DFT results

CsNa₃Cl₄ (space group Pm3̄m, No. 221) by LDA → bulk elastic modulus 24 GPa